DFT results

r2SCAN + T-matrix and Boltzmann transport gives Na on the Ga site (Na(Ga)) in α-GaN (N_defect = 1e20 cm^-3, charge state -2, free-carrier scattering omitted) (remark: this method missed its lab check on dopants that give free carriers; the defect's scattering is probably a little low) a mean defect scattering rate of 1 THz phonons of 0.14 ns⁻¹, a mean defect scattering rate of 1.5 THz phonons of 0.67 ns⁻¹, a mean defect scattering rate of 2 THz phonons of 2.1 ns⁻¹, a mean defect scattering rate of 3 THz phonons of 11 ns⁻¹, a mean defect scattering rate of 4 THz phonons of 41 ns⁻¹ and a mean defect scattering rate of 6 THz phonons of 32 ns⁻¹.

r²SCAN predicts that a Si dangling bond (backed by three Si, a model of the Pb1 centre) near the interface of (001) silicon with a SiO2 overlayer (0.6 Å into the Si from interface 2, total charge 0, reaction: Si-H + HCl → Si-Cl + H2) (remark: one path at one site in one model; only H's modes are counted; not checked against measurements) has a zero-point energy of the transition state minus that of the reactant state, with hydrogen of -0.062 eV, a ZPE correction to the forward barrier (D) of -0.044 eV, a ΔZPE of the reverse barrier with hydrogen of 0.004 eV, a change in reverse barrier height due to zero-point energy, D case of 0.003 eV, a change in reaction energy due to zero-point energy, for hydrogen of -0.066 eV and a zero-point vibrational energy (ZPVE) correction to the energy of reaction, deuterium case of -0.046 eV.

rev-vdW-DF2 gives the CHCHCHCHC* ⟶ CHCHCHC* + CH* dissociation on the mixed Ru/Si-terminated (110) facet of RuSi (CsCl type) (remark: this method missed its lab check; the surface itself rearranges) a forward activation barrier from the adsorbed reactant of 1.14 eV.

ωB97M-V//ωB97X-D3(BJ) predicts that gaseous Co(NO)(OH2) (name: aqua(nitrosyl)cobalt) (remark: not checked against measurements; spin-contaminated; a ground state's spin is unsure) has an adiabatic ionisation energy of 6.23 eV.

scalar-relativistic ωB97M-V predicts that the arsenic–yttrium neutral-atom pair in isolation (lowest state found, referenced to the free atoms) (remark: not checked against measurements) has an interaction energy at a separation of 1.3 Å of 46.98 eV, an interaction energy at a separation of 1.4 Å of 30.92 eV, an interaction energy at a separation of 1.5 Å of 20.43 eV, an interaction energy at a separation of 1.6 Å of 12.93 eV, an interaction energy at a separation of 1.8 Å of 4.275 eV and an interaction energy at a separation of 2 Å of -0.093 eV.

transition-state theory on optB88-vdW//r2SCAN+rVV10 predicts that the reaction [C5H7O2]* + Mo(CO)6 → [C5H7O2]Mo(CO)5* + CO at a full inhibitor layer of acetylacetone (enol) (bound by Hacac + OH* → C5H7O2* + H2O; 3.6 per nm²), less one molecule per cell, on amorphous Al2O3 surface with an OH density of 7.2 nm⁻² (lateral cell area 1.11 nm², under 10 Pa of gas) (remark: not checked against measurements; one patch of a glass that a learned potential made; the slab has a lower form; with estimated vibrations) has an Arrhenius activation energy referenced to the adsorbed state at 250 °C of 1.25 eV, a decadic logarithm of the rate coefficient in s⁻¹ for reaction out of the adsorbed state at 250 °C of 1.3, a log10 of the rate constant of the reverse reaction in s⁻¹ at 250 °C of 8.0 and a log10 of the reaction probability per surface collision at 250 °C of -10.0.

transition-state theory on ωB97M(2)//PBE0-D3(BJ) gives the gas-phase reaction Ti(OEt)4 + NH3 → Ti(NH2)(OEt)3 + EtOH (remark: not checked against measurements; the saddle lies below the separated products; the barrier from the reactants' complex may be much higher) a common logarithm of the pseudo-unimolecular rate constant in s⁻¹ at 200 °C with the co-reactant at 100 Pa of -4.3, a common logarithm of the pseudo-unimolecular rate constant in s⁻¹ at 300 °C with the co-reactant at 100 Pa of -3.1 and a common logarithm of the pseudo-unimolecular rate constant in s⁻¹ at 400 °C with the co-reactant at 100 Pa of -2.3.

r2SCAN+rVV10//rev-vdW-DF2 gives the reaction H2* → 2 H* on Mo(110) precovered with 2.3 PhEt per nm² (1.75 nm² cell, PhEt: ethylbenzene) (remark: the same calculation in rev-vdW-DF2 missed its lab check on clean surfaces' barriers) a reverse activation barrier from the separately adsorbed products of 1.15 eV and a transition-state energy relative to the gas-phase reactant of -0.42 eV.

PBEsol on r2SCAN+rVV10 geometries gives Te-doped rutile TiO2 (3 Te replacing Ti in 8 formula units) (one special quasirandom structure, relaxed to zero stress, C2, a ≤ b in the ideal rutile setting) (remark: not checked against measurements) a mean Z*_aa(Ti) of 5.15 e, a bb component of the Born effective charge tensor averaged over Ti sites of 5.15 e, a mean Born effective charge Z*_cc of Ti of 7.42 e, a mean Z*_aa(Te) of 5.11 e, a bb component of the Born effective charge tensor averaged over Te sites of 5.11 e and a mean Born effective charge Z*_cc of Te of 6.94 e.

r²SCAN predicts that interstitial N (N(i)) in cubic diamond (C) has a nearest-neighbor N-C distance (charge state +1) of 1.26 Å and a nearest-neighbor N-C distance (charge state -1) of 1.27 Å.

r²SCAN gives InP (F-43m, No. 216) ([110] compression with full transverse and shear relaxation) (remark: past the first instability in r2SCAN) a lateral strain ε_lat normal to the plane containing the load axis and [001] at 21% longitudinal compressive strain of 6.3 % and a lateral strain ε_lat normal to the plane containing the load axis and [001] at 22% longitudinal compressive strain of 10.4 %.

r2SCAN-D4//ωB97X-D3(BJ) predicts that gaseous Rh(EtCp)(CO) has a singlet–triplet gap (E_T − E_S) of 2.0 kJ/mol.

r2SCAN+rVV10 predicts that ZrCl4 on fluorinated TiO2(101) (anatase) carrying 5.2 terminal F and 5.2 bridging F per square nanometre (molecularly adsorbed at 0.86 per nm²) (remark: not checked against measurements) has an adsorption energy (negative if bound) of -0.56 eV.

rev-vdW-DF2//r2SCAN+rVV10 predicts that the reaction N-H* + SiMe2(NMe2)2 → N-SiMe(NMe2)2* + CH4 (first ligand exchange) on β-Si3N4(0001) substrate with reactive-site densities of 6.0 NH2/nm² and 6.0 NH/nm² (A = 1.50 nm² per surface cell) (remark: not checked against measurements) has an adsorption energy before reaction, E(adsorbed) − E(separated) of -0.53 eV, a reaction energy from separated reactants to separated products of -0.98 eV, an energy of reaction from isolated reactants to adsorbed products, before any product desorbs of -1.16 eV and an energy needed to release the adsorbed product into the gas phase of 0.18 eV.

r²SCAN gives the O–S complex (O(i)–S(O)) in monoclinic HfO2 (P2_1/c, No. 14) (charge -2, on the O site with 3 Hf at 2.04 to 2.14 Å, atom: Hf with 6 O at 2.11 to 2.19 Å and 1 S at 2.42 Å, 2.3 Å from the defect) a Hf Bader charge q (ground state) of 2.54 e and a change in Hf Bader charge relative to the perfect crystal of -0.11 e.

transition-state theory on r2SCAN+rVV10 predicts that the reaction Si-O + HCl → Si-Cl + H-O of one molecule with one Si-O bond in Si22C22O33H66 model of organosilicate glass (SiCOH) with a methyl-to-silicon ratio of 1 (a single typical 1.63 Å bond between the attacked Si (bound to 3 O, 1 C) and the leaving O (bound to 2 Si, bond angle 145°)) (remark: not checked against measurements; the glass is a bond-switching model; rough, as the saddle's unstable mode wasn't resolved; no tunnelling or back reaction) has a log₁₀(k_0/s⁻¹) at 900 °C, with the zero-point term absorbed into the prefactor k_0 of 11.5.

r2SCAN+rVV10 gives (In, Ta) co-doped monoclinic HfO2 (P21/c) with 12.5% In and 12.5% Ta on the cation sites (stress-free, Hf24In4Ta4O64 SQS supercell, one configuration) a calculated density of 9.863 g cm⁻³ and an effective IR-active phonon frequency of 337 1/cm.

HSE06 ΔSCF on r2SCAN+rVV10 geometries gives a surface Al atom (bonded to 3 N, and to F of the adsorbate; level with the adsorbate-free surface's top heavy atom; Al-N 1.82 to 2.05 Å, Al-adsorbate F 1.76 Å) beside intact adsorbed WF6 on clean AlN(10-10) (surface coverage 1.08 nm⁻²) (remark: its lab check passed, but had no case like this; partly dissociated, with a bond stretched by over 18%; at best metastable, as a reacted form is lower) a ΔE_B(Al 2p3/2) relative to the substrate line of 1.80 eV.

r2SCAN+rVV10 predicts that defect pyrochlore BaCeO3 (stress-free, space group Fd-3m) (remark: not checked against measurements; the defect-pyrochlore cell's phonons weren't tested) has a mean Ba–X distance (X = bonded atom) of 2.709 Å, an effective coordination number (ECoN) of Ba of 6, a mean Ce–X distance (X = bonded atom) of 2.258 Å and an effective coordination number (ECoN) of Ce of 6.

RPBE//PBE0-D3(BJ) predicts that the gas-phase reaction Zn(C2H5)(hfac) → ZnH(hfac) + C2H4 (hfac: hexafluoroacetylacetonate) (remark: the same calculation in ωB97M-V missed its lab check) has a Δ_rH(298 K) of 84.3 kJ/mol.

r2SCAN ΔSCF on r2SCAN+rVV10 geometries gives a surface Ti atom (bonded to 3 O, and to 2 Cl of the adsorbate; 1.0 Å above the adsorbate-free surface's top heavy atom) beside reacted Cl2 (split into 2 × Cl (on Ti)) on O-terminated TiN(111) (1 ML of O on the sites of the next N layer, with H on one third of the O atoms) (surface coverage 1.08 nm⁻²) (remark: its lab check passed, but had no case like this; an idealized termination; other products may be lower) a ΔE_B(Ti 2p3/2) relative to the substrate line of 1.34 eV, an initial-state contribution to the Ti 2p3/2 core-level shift relative to the substrate peak of 1.61 eV and a final-state term of ΔE_B(Ti 2p3/2) relative to the substrate peak of -0.27 eV.

optB88-vdW//rev-vdW-DF2 predicts that Mo(CH3NCH2) adsorbed on the Si-terminated Mo5Si3(110) surface (remark: the same calculation in rev-vdW-DF2 missed its lab check) has a formation energy w.r.t. Mo(s) + CH4(g) + NH3(g) + H2(g) of 2.36 eV.

RPBE predicts that B2 PdAl (Pm-3m) (remark: not checked against measurements) has a total EPC strength λ of 0.447, a transport e-ph coupling strength λ_tr of 0.532 and an Allen-Dynes logarithmic average phonon frequency of 12.9 meV.

r2SCAN+rVV10 predicts that a surface Mg atom (bonded to 5 O, and to Cl of the adsorbate; level with the adsorbate-free surface's top heavy atom; one of 4 alike) beside intact adsorbed HfCl4 on bare MgO(100) (coverage 0.71 per nm²) (remark: a bond of the surface opens) has a min. Mg-O bond distance of 2.00 Å, a longest Mg–O bond length of 2.30 Å and a Mg–Cl(ads) bond length of 2.74 Å.

a collision-limit estimate on r2SCAN-D4//PBE0-D3(BJ) predicts that the gas-phase reaction MgCpF → MgCp + F (remark: not checked against measurements) has a log₁₀ of the upper-bound high-pressure-limit rate coefficient in s⁻¹ at 200 °C of -47.1, a log₁₀ of the upper-bound high-pressure-limit rate coefficient in s⁻¹ at 300 °C of -36.0 and a log₁₀ of the upper-bound high-pressure-limit rate coefficient in s⁻¹ at 400 °C of -28.1.

transition-state theory on ωB97M-V//r2SCAN+rVV10 predicts that HfCl4 adsorbed on a full inhibitor layer of ethanol (bound by EtOH + OH* → C2H5O* + H2O; 4.7 per nm²) on amorphous Ta2O5 with 4.7 OH per nm² (1.27 nm² cell, gas at 10 Pa) (remark: not checked against measurements; one patch of a glass that a learned potential made; the slab has a lower form; with estimated vibrations) has a log10(θ) at adsorption-desorption equilibrium for the intact molecule, 250 °C, reactions ignored of -8.7.

G₀W₀@r2SCAN + r2SCAN relaxation energies predicts that interstitial As (As(i)) in rutile GeO2 (P4_2/mnm, No. 136) (remark: a lower state may be missing; the guest may have taken a host atom's site; an unsure finite-size correction; the host's gap may be too narrow; not converged with the cell's size; not checked against measurements) has a trap level E_t − E_v (5+/3+) of 1.93 eV.

r2SCAN+rVV10//rev-vdW-DF2 gives the reaction Cu(hfac)2* → Cu(hfac)* + hfac* on Al-terminated θ-CuAl2(001) (hfac: hexafluoroacetylacetonate) (remark: the same calculation in rev-vdW-DF2 missed its lab check; it probably has a faster way to split) a forward activation barrier from the adsorbed reactant of 0.54 eV and a transition-state energy relative to the gas-phase reactant of -5.96 eV.

r²SCAN gives the Σ35 (513)[11-2] symmetric tilt grain boundary in rock-salt TaC a minimum C-C internuclear distance of 1.52 Å, a shortest C–Ta interatomic distance of 2.09 Å and a minimum Ta-Ta internuclear distance of 2.87 Å.

DD-PBE0 gives N on O's site in amorphous In-Ga-Zn oxide (In:Ga:Zn = 3:1:1) (at an O site originally bonded to Zn at 1.91 Å, Zn at 1.94 Å, In at 2.10 Å, Fermi level at the conduction band minimum, against ½N2 and ½O2) (remark: a learned potential made the glass; not checked against measurements, and a related check on crystals missed; one site in one model; may include the glass's own relaxation; includes a lasting rearrangement of the glass) a defect formation energy E^f[X^q] for q = +1 of 5.78 eV.

PBE0-D3(BJ)//ωB97X-D3(BJ) predicts that the gas-phase dissociative ionization e⁻ + GeH(OMe) → Ge(OMe)⁺ + H + 2 e⁻ (remark: not checked against measurements) has a 0 K thermochemical limit for the reaction of 9.33 eV.

RPBE//rev-vdW-DF2 predicts that CHNH2 adsorbed on the Si-terminated NbSi2(10-12) surface (remark: the same calculation in rev-vdW-DF2 missed its lab check; the surface itself rearranges) has a formation energy w.r.t. CH4(g) + NH3(g) + H2(g) of 1.71 eV.